{"compound": "Ba₂AuCuAs₂", "space_group": "P6̄m2", "system": "(112̄0) surface, 11.0 Å film", "method": "DFT (r2SCAN)", "E_vac − E_CBM [eV]": 3.08}